According to r2SCAN+rVV10, the (20-1) surface of monoclinic AuNb2Se6 (space group No. 12) has a surface energy γ of 0.2 J m-2.

At the r2SCAN meta-GGA level, the (20-1) surface of monoclinic LaSc3Te6 (space group No. 11) shows a surface energy γ of 0.5 J m-2.

According to r2SCAN+rVV10, the (110) surface of caesium silver antimony bromide double perovskite (space group No. 225) has a surface energy γ of 0.3 J m-2.

According to r2SCAN meta-GGA, the (0001) surface of hexagonal PbTaSe2 (space group No. 187) has a surface energy γ of 0.3 J m-2.

According to r2SCAN meta-GGA, the (011) surface of orthorhombic calcium diazide (space group No. 70) has a surface energy γ of 0.2 J m-2.

At the r2SCAN meta-GGA level, the (001) surface of tetragonal YNi4Cu8 (space group No. 139) (without spin polarization) shows a surface energy γ of 1.8 J m-2.

According to r2SCAN meta-GGA, the (20-1) surface of monoclinic Zr4N (space group No. 10) has a surface energy γ of 1.9 J m-2.

According to r2SCAN meta-GGA, the (131) surface of orthorhombic Pr2O2(CO3) (space group No. 42) has a surface energy γ of 0.8 J m-2.

At the r2SCAN meta-GGA level, the (114) surface of Mg3Zn2Ga3 (space group Cmcm) shows a surface energy γ of 0.8 J m-2.

At the r2SCAN meta-GGA level, the (130) surface of orthorhombic YFe5B2 (space group No. 71) shows a surface energy γ of 2.5 J m-2.

According to r2SCAN meta-GGA, the (010) surface of Sc5HfN5 (space group C2/m) has a surface energy γ of 1.4 J m-2.

At the DFT (PBEsol) level, the (10-11) surface of V2SnC MAX phase shows a surface energy γ of 1.9 J m-2.